Calculated properties

## orthorhombic Zr2Cu3Ga (Fmmm)
r²SCAN results
interband imaginary permittivity ε″ at 3 eV: 12
interband imaginary permittivity ε″ at 5 eV: 9.3

## orthorhombic Li7Ge2 (Cmmm)
r²SCAN results
interband imaginary permittivity ε″ at 3 eV: 12
interband imaginary permittivity ε″ at 5 eV: 5.8

## cubic Mn2PtZn (F-43m)
r²SCAN results
interband imaginary permittivity ε″ at 3 eV: 17
interband imaginary permittivity ε″ at 5 eV: 6.7

## tetragonal Hf2ZrGa4 (I4/mmm)
r²SCAN results
interband imaginary permittivity ε″ at 0.5 eV: 36
interband imaginary permittivity ε″ at 0.75 eV: 16
interband imaginary permittivity ε″ at 1 eV: 15
interband imaginary permittivity ε″ at 1.25 eV: 18
interband imaginary permittivity ε″ at 1.5 eV: 16
interband imaginary permittivity ε″ at 2 eV: 21

## hexagonal Ca3AuAl3Si2 (P-62m)
r²SCAN results
interband imaginary permittivity ε″ at 0.5 eV: 9.1
interband imaginary permittivity ε″ at 0.75 eV: 5.1
interband imaginary permittivity ε″ at 1 eV: 6.2
interband imaginary permittivity ε″ at 1.25 eV: 21
interband imaginary permittivity ε″ at 1.5 eV: 37
interband imaginary permittivity ε″ at 2 eV: 29

## tetragonal CaMg3Au4 (P4/mmm)
r²SCAN results
interband imaginary permittivity ε″ at 0.5 eV: 89
interband imaginary permittivity ε″ at 0.75 eV: 44
interband imaginary permittivity ε″ at 1 eV: 30
interband imaginary permittivity ε″ at 1.25 eV: 24
interband imaginary permittivity ε″ at 1.5 eV: 18
interband imaginary permittivity ε″ at 2 eV: 12

## tetragonal TaNbGe2As2 (P4mm)
r²SCAN results
interband imaginary permittivity ε″ at 0.5 eV: 12
interband imaginary permittivity ε″ at 0.75 eV: 11
interband imaginary permittivity ε″ at 1 eV: 17
interband imaginary permittivity ε″ at 1.25 eV: 15
interband imaginary permittivity ε″ at 1.5 eV: 17
interband imaginary permittivity ε″ at 2 eV: 17

## tetragonal ScHf4Rh5 (P4/mmm)
r²SCAN results
interband imaginary permittivity ε″ at 3 eV: 7.7
interband imaginary permittivity ε″ at 5 eV: 13

## Zr5Co2 (C2/c)
r²SCAN results
interband imaginary permittivity ε″ at 0.5 eV: 80
interband imaginary permittivity ε″ at 0.75 eV: 54
interband imaginary permittivity ε″ at 1 eV: 45
interband imaginary permittivity ε″ at 1.25 eV: 38
interband imaginary permittivity ε″ at 1.5 eV: 31
interband imaginary permittivity ε″ at 2 eV: 25

## orthorhombic Ca5Au6Zn (Immm)
r²SCAN results
interband imaginary permittivity ε″ at 3 eV: 5.6
interband imaginary permittivity ε″ at 5 eV: 4.7

## SrNiPd2Ga4 (R-3m)
r²SCAN results
interband imaginary permittivity ε″ at 3 eV: 8.2
interband imaginary permittivity ε″ at 5 eV: 5.8

## HfAgSi (P-6m2)
r²SCAN results
interband imaginary permittivity ε″ at 3 eV: 19
interband imaginary permittivity ε″ at 5 eV: 10

## monoclinic TiCu9 (C2/m)
r²SCAN results
interband imaginary permittivity ε″ at 3 eV: 11
interband imaginary permittivity ε″ at 5 eV: 5.9

## tetragonal CuAgZn4 (P4/mmm)
r²SCAN results
interband imaginary permittivity ε″ at 3 eV: 14
interband imaginary permittivity ε″ at 5 eV: 3.2

## tetragonal Dy5Au2Sb (I4/mcm)
r²SCAN results
interband imaginary permittivity ε″ at 0.5 eV: 55
interband imaginary permittivity ε″ at 0.75 eV: 44
interband imaginary permittivity ε″ at 1 eV: 37
interband imaginary permittivity ε″ at 1.25 eV: 29
interband imaginary permittivity ε″ at 1.5 eV: 20
interband imaginary permittivity ε″ at 2 eV: 12

## Y2Ni2Ir5 (R-3m)
r²SCAN results
interband imaginary permittivity ε″ at 0.5 eV: 97
interband imaginary permittivity ε″ at 0.75 eV: 69
interband imaginary permittivity ε″ at 1 eV: 64
interband imaginary permittivity ε″ at 1.25 eV: 49
interband imaginary permittivity ε″ at 1.5 eV: 43
interband imaginary permittivity ε″ at 2 eV: 29

## hexagonal Zr2Se (P63/mmc)
r²SCAN results
interband imaginary permittivity ε″ at 0.5 eV: 10
interband imaginary permittivity ε″ at 0.75 eV: 11
interband imaginary permittivity ε″ at 1 eV: 19
interband imaginary permittivity ε″ at 1.25 eV: 19
interband imaginary permittivity ε″ at 1.5 eV: 19
interband imaginary permittivity ε″ at 2 eV: 21

## monoclinic La6Ge2AsS3 (C2/m)
r²SCAN+rVV10 results
interband imaginary permittivity ε″ at 3 eV: 7.5
interband imaginary permittivity ε″ at 5 eV: 7.0

## YSc2Mg8 (C2/m)
r²SCAN results
interband imaginary permittivity ε″ at 3 eV: 8.3
interband imaginary permittivity ε″ at 5 eV: 3.6

## C15 LaIr2
r²SCAN results
interband imaginary permittivity ε″ at 0.5 eV: 86
interband imaginary permittivity ε″ at 0.75 eV: 67
interband imaginary permittivity ε″ at 1 eV: 55
interband imaginary permittivity ε″ at 1.25 eV: 60
interband imaginary permittivity ε″ at 1.5 eV: 56
interband imaginary permittivity ε″ at 2 eV: 25

## antiperovskite Nd3AlC
r²SCAN results
interband imaginary permittivity ε″ at 0.5 eV: 30
interband imaginary permittivity ε″ at 0.75 eV: 33
interband imaginary permittivity ε″ at 1 eV: 21
interband imaginary permittivity ε″ at 1.25 eV: 16
interband imaginary permittivity ε″ at 1.5 eV: 16
interband imaginary permittivity ε″ at 2 eV: 20

## BaCa2Pt9 (R-3m)
r²SCAN results
interband imaginary permittivity ε″ at 3 eV: 12
interband imaginary permittivity ε″ at 5 eV: 5.7

## cubic BaIrZn3 (Pm-3m)
r²SCAN results
interband imaginary permittivity ε″ at 0.5 eV: 5.7
interband imaginary permittivity ε″ at 0.75 eV: 5.4
interband imaginary permittivity ε″ at 1 eV: 4.1
interband imaginary permittivity ε″ at 1.25 eV: 4.5
interband imaginary permittivity ε″ at 1.5 eV: 3.9
interband imaginary permittivity ε″ at 2 eV: 4.0

## monoclinic Y4Pt3Cu (Pm)
r²SCAN results
interband imaginary permittivity ε″ at 0.5 eV: 54
interband imaginary permittivity ε″ at 0.75 eV: 50
interband imaginary permittivity ε″ at 1 eV: 39
interband imaginary permittivity ε″ at 1.25 eV: 26
interband imaginary permittivity ε″ at 1.5 eV: 19
interband imaginary permittivity ε″ at 2 eV: 12

## hexagonal Zr3NiRh2Ga3 (P-62m)
r²SCAN results
interband imaginary permittivity ε″ at 3 eV: 16
interband imaginary permittivity ε″ at 5 eV: 12

## hexagonal LaMg2In3 (P63/mmc)
r²SCAN results
interband imaginary permittivity ε″ at 3 eV: 12
interband imaginary permittivity ε″ at 5 eV: 4.0

## tetragonal BaLa2Mg3 (P4/mmm)
r²SCAN results
interband imaginary permittivity ε″ at 0.5 eV: 64
interband imaginary permittivity ε″ at 0.75 eV: 39
interband imaginary permittivity ε″ at 1 eV: 31
interband imaginary permittivity ε″ at 1.25 eV: 25
interband imaginary permittivity ε″ at 1.5 eV: 21
interband imaginary permittivity ε″ at 2 eV: 14

## orthorhombic Mg3Pd2Zn9 (Immm)
r²SCAN results
interband imaginary permittivity ε″ at 0.5 eV: 124
interband imaginary permittivity ε″ at 0.75 eV: 72
interband imaginary permittivity ε″ at 1 eV: 51
interband imaginary permittivity ε″ at 1.25 eV: 33
interband imaginary permittivity ε″ at 1.5 eV: 26
interband imaginary permittivity ε″ at 2 eV: 19

## trigonal Nb10Sn7 (P-31m)
r²SCAN results
interband imaginary permittivity ε″ at 3 eV: 15
interband imaginary permittivity ε″ at 5 eV: 11

## tetragonal YbGa6 (P4/nbm)
r²SCAN results
interband imaginary permittivity ε″ at 0.5 eV: 59
interband imaginary permittivity ε″ at 0.75 eV: 36
interband imaginary permittivity ε″ at 1 eV: 24
interband imaginary permittivity ε″ at 1.25 eV: 32
interband imaginary permittivity ε″ at 1.5 eV: 37
interband imaginary permittivity ε″ at 2 eV: 35

## NbNiRhPt (I-4m2)
r²SCAN results
interband imaginary permittivity ε″ at 3 eV: 36
interband imaginary permittivity ε″ at 5 eV: 8.8

## tetragonal ScAg4 (I4/mmm)
r²SCAN results
interband imaginary permittivity ε″ at 3 eV: 10
interband imaginary permittivity ε″ at 5 eV: 4.3